Compound & Symmetry & Case & Theory & Remark & Result \\
\hline
Ti2Ru3Sb2 & R3m & neutral Ti-on-Ru antisite (site 2 of 3), 28-atom cell & r²SCAN & - & average outward displacement of the defect's nearest neighbors 0.026 Å; largest host-atom relaxation distance 0.101 Å \\
Ca2BiSbO6 & R-3, #148 & tin substitutional on antimony (Sn_Sb), 1 in 4 & vdW-DF-cx & doubtful: it includes the strain energy of another functional's geometry & energy of substitution 0.46 eV \\
Sr2TeBr2 & R-3m, #166 & neutral antisite tellurium on the bromine sublattice (Te_Br), 35-atom cell, from the pure elements & MACE-MPA-0+D3(BJ) (machine-learned potential) & - & formation energy E_f 2.18 eV \\
ordered Ta0.2Nb0.8N & Cm, #8 & - & MACE-MPA-0 (machine-learned potential) & - & VRH shear modulus G 174.3 GPa; Hill-averaged Young's modulus 457.4 GPa; Poisson's ratio (Voigt–Reuss–Hill average) 0.312 \\
Mg2CdZnO4 & Cm, #8 & - & r²SCAN & doubtful & hole effective mass (harmonic mean over directions) 0.904 m₀ \\
Hf3TaAl2C2 & P3m1 & Zr substituting for Hf (site 2 of 3), 1 in 12 & LDA & - & density of states within about 0.4 eV of the Fermi energy 0.345 states/eV per atom \\
(1 1 0)-oriented NiCuAl2 surface & P4/mmm, #123 & 8.2 Å film & HSE06 & doubtful: it includes the strain energy of another functional's geometry & E_surf 1.40 J m-2 \\
(1 0 0)-oriented V3PtN surface & C2/m, #12 & 17.6 Å film & GGA-PBEsol & - & E_surf 2.75 J m-2 \\
(1 0 0)-oriented LaAg3Al surface & I4mm, #107 & 8.6 Å film & HSEsol & doubtful: it includes the strain energy of another functional's geometry & E_surf 1.00 J m-2 \\
Ga4N2PAs & Pmm2, #25 & - & r²SCAN & - & cell parameter a 3.565 Å; lattice parameter b 7.136 Å; cell parameter along the c axis 5.010 Å \\
Y3Cu4Si4 & C2/m, #12 & lutetium substitutional on yttrium (Lu_Y) (12-fold site), 1 in 9 & HSE06 & - & density of states within about 0.4 eV of the Fermi energy 0.180 states/eV per atom \\
(1 0 1)-oriented Cs2PoCl2Br4 surface & I4/mmm, #139 & 18.8 Å film & r²SCAN+SOC & - & ionization energy 6.53 eV \\